First-principles data

1. tantalum vanadium nitride (TaVN2) in P-6: SevenNet-0 (machine-learned potential) lowest ω_opt(Γ) (< 0 if imaginary) 54.25 cm-1
2. SSeSn, two-dimensional (2D) nanosheet, strained -2% along both in-plane axes: PBEsol lowest ω_opt(Γ) (< 0 if imaginary) 135.3 cm-1
3. barium lead titanium oxide (BaPbTi2O6) in P4/mmm, at p = 10 GPa: PBEsol (remark: doubtful) lowest ω_opt(Γ) (< 0 if imaginary) -50.22 cm-1
4. intermetallic ThAl in Cmcm, uniaxial strain ∥ [100]: +1.2%: PBEsol lowest ω_opt(Γ) (< 0 if imaginary) 78.23 cm-1
5. intermetallic HfAu2 in I4/mmm, at p = 2 GPa: MACE-MPA-0 (machine-learned potential) lowest ω_opt(Γ) (< 0 if imaginary) 100.4 cm-1
6. intermetallic MnFe in P4/mmm, (100) plane strained biaxially by -3%: PBEsol (remark: doubtful) lowest ω_opt(Γ) (< 0 if imaginary) 168.8 cm-1
7. ordered Ge0.25Si0.75C in P3m1: GFN1-xTB (tight binding) lowest ω_opt(Γ) (< 0 if imaginary) 132.2 cm-1
8. Ge4Si7Sn in Cm: PET-MAD-S 1.6 (machine-learned potential) lowest ω_opt(Γ) (< 0 if imaginary) 51.90 cm-1
9. 2H-CuAlO2 in P63/mmc, -1.2% biaxial strain in the (0001) plane: r2SCAN lowest ω_opt(Γ) (< 0 if imaginary) 77.25 cm-1
10. ordered HgSe0.25Te0.75 in P-4m2: Stillinger-Weber (force field) lowest ω_opt(Γ) (< 0 if imaginary) 36.53 cm-1
11. CdI2-type HfSe2: PBE+D3(BJ) lowest ω_opt(Γ) (< 0 if imaginary) 97.28 cm-1
12. Cd3Hg2S3Se2 in R3m, (0001) plane strained biaxially by -1%: Stillinger-Weber (force field) lowest ω_opt(Γ) (< 0 if imaginary) 35.30 cm-1
13. ordered Hf0.25Zr0.75Se2 in P-3m1, +1.6% (0001) biaxial strain, out-of-plane dimension fixed: GFN1-xTB (tight binding) (remark: doubtful: it relaxed to a cell whose proportions differ from the given one's by over 8%) lowest ω_opt(Γ) (< 0 if imaginary) 35.44 cm-1
14. TeCrO6 in Pm: PET-OMAD-S+D3(BJ) (machine-learned potential) lowest ω_opt(Γ) (< 0 if imaginary) 54.33 cm-1
15. intermetallic AgCuNiSn in R3m: MACE-MPA-0 (machine-learned potential) lowest ω_opt(Γ) (< 0 if imaginary) 33.32 cm-1
16. Cd5SSe7Zn3 in R3m: Stillinger-Weber (force field) lowest ω_opt(Γ) (< 0 if imaginary) 25.93 cm-1
17. potassium scandium copper oxide (KScCuO3) in Imm2: SevenNet-0 (machine-learned potential) lowest ω_opt(Γ) (< 0 if imaginary) -267.8 cm-1
18. CuOSeSr in Cmcm: PBEsol lowest ω_opt(Γ) (< 0 if imaginary) 34.34 cm-1
19. AsCl2CsSr2 in P-6m2: MACE-MPA-0 (machine-learned potential) lowest ω_opt(Γ) (< 0 if imaginary) 24.61 cm-1
20. GaAlO3 in R3c: SevenNet-0+D3(BJ) (machine-learned potential) lowest ω_opt(Γ) (< 0 if imaginary) 177.5 cm-1
21. MgPb2SSe2 in P-3m1: PBE lowest ω_opt(Γ) (< 0 if imaginary) 45.46 cm-1
22. lead ruthenium tin oxide (Pb2RuSnO6) in P4/mmm: MACE-MPA-0 (machine-learned potential) lowest ω_opt(Γ) (< 0 if imaginary) -88.15 cm-1
23. ordered W0.5Mo0.5Se2 in P-6m2, (0001) plane strained biaxially by +1.5%: GFN1-xTB (tight binding) lowest ω_opt(Γ) (< 0 if imaginary) 18.54 cm-1
24. SnSi4C5 in R3m: GFN1-xTB (tight binding) lowest ω_opt(Γ) (< 0 if imaginary) 88.15 cm-1
25. Al2BGaN4 in P3m1: PBEsol lowest ω_opt(Γ) (< 0 if imaginary) 128.5 cm-1
26. hexagonal InN, uniaxial strain ∥ [0001]: -0.5%: PET-MAD-S 1.6 (machine-learned potential) lowest ω_opt(Γ) (< 0 if imaginary) 87.68 cm-1
27. In2NP in P3m1: PET-OMat-S (machine-learned potential) lowest ω_opt(Γ) (< 0 if imaginary) 55.60 cm-1
28. wurtzite GaP: LDA lowest ω_opt(Γ) (< 0 if imaginary) 75.93 cm-1
29. delafossite AgAlO2 in R-3m, -3.6% uniaxial strain along [0001]: PET-OMat-S (machine-learned potential) lowest ω_opt(Γ) (< 0 if imaginary) 97.67 cm-1
30. Pb2NbZrO6 in Fm-3m: MACE-MPA-0 (machine-learned potential) lowest ω_opt(Γ) (< 0 if imaginary) -132.6 cm-1
31. intermetallic VCr2Sn in Ama2: MACE-MPA-0 (machine-learned potential) lowest ω_opt(Γ) (< 0 if imaginary) -32.40 cm-1
32. lead titanium tin oxide (Pb2TiSnO6) in Pmm2: MACE-MPA-0 (machine-learned potential) lowest ω_opt(Γ) (< 0 if imaginary) -40.92 cm-1